Calculated properties

compound; case; theory; reaction entropy at 298 K and 1 bar [J/(mol K)]; zero-point contribution to the reaction enthalpy [kJ/mol]
gas-phase oxidative addition of CH4 to the iridium complex Ir(hfac)(CO), yielding IrH(hfac)(CH3)(CO); hfac: hexafluoroacetylacetonate; ωB97X-D3(BJ); -133.2; 1.5
protonolysis reaction GeCl4(g) + HN(CH3)2(g) → GeCl3N(CH3)2(g) + HCl(g); -; ωB97X-D3(BJ); -7.3; -11.9